- monoclinic Sc2Te(100) in C2/m, no. 12, 15.0 Å thin film: DFT-PBEsol γ_surf 0.63 J m-2